O6Si2Sn (#5), -1% uniaxial strain along [001] by GGA-PBEsol → hole conductivity effective mass (directional harmonic mean) 2.946 m_e, elastic strain energy 0.351 meV atom⁻¹, stress along the uniaxial loading direction (positive for tension) -0.613 GPa
ScTaO4 (scandium tantalate) (#65) by DFT-LDA → hole conductivity effective mass (directional harmonic mean) 2.030 m_e
Co2PtNi2 (R3m) by r²SCAN → net spin moment 1.10 μB per atom
O6PbSrTi2 (#25) by GGA-PBE → lattice parameter along the a axis 3.821 angstrom, lattice parameter b 7.679 angstrom, cell length c 4.721 angstrom, density 5.832 g cm⁻³, average nearest-neighbor distance 1.997 angstrom, shortest bond length from Ti to its first coordination sphere 1.759 angstrom
Ge7Si3 (R3m), -1% uniaxial strain along [11-20] by PET-OMAD-S (machine-learned potential) → elastic strain energy 0.827 meV atom⁻¹, stress along the uniaxial loading direction (positive for tension) -1.181 GPa
Ge3Ni4Si (#6), at 6 GPa by GGA-PBEsol → near-Fermi-level density of states (DOS, window half-width ≈ 0.2 eV) 0.277 states/eV per atom
K2VOF5 (C2/c) by PBE+U → lattice parameter along the a axis 8.557 angstrom, lattice parameter b 8.849 angstrom, cell length c 8.307 angstrom, angle β between the conventional lattice vectors a and c 90.60 deg
Cu3Ni (#166), +1% biaxial strain in the (0001) plane by DFT-LDA → near-Fermi-level density of states (DOS, window half-width ≈ 0.2 eV) 0.541 states/eV per atom, Fermi velocity averaged over the Fermi surface 5.250 10⁵ m/s, elastic strain energy 2.711 meV atom⁻¹, ⟨σ_∥⟩ (tension positive) 3.766 GPa
C3PbSi3Sn (#156) by MACE-MPA-0 (machine-learned potential) (remark: doubtful: it includes the strain energy of another functional's geometry) → ΔH_f 0.01 eV atom⁻¹
ferroelectric lithium niobate (#161), at 6 GPa by HSE06@PBE → computed min. direct gap 5.628 eV; vs measured: LiNbO3 (R3c) at ambient pressure: smallest direct gap 3.8 eV (single crystal, optical absorption)
CrGe4Mn3 (#146) by GGA-PBEsol → near-Fermi-level density of states (DOS, window half-width ≈ 0.2 eV) 0.754 states/eV per atom, spin polarization near E_F 21.57 %, largest local magnetic moment (spin contribution) 2.047 μB
FeNi2Pt (#166) by EAM (force field) → elastic modulus C44 50.01 GPa, Voigt-Reuss-Hill Poisson ratio ν_VRH 0.355, v_L (polycrystal) 4.251 km/s, polycrystalline transverse sound velocity 2.013 km/s, Debye temperature from elastic constants 295.0 K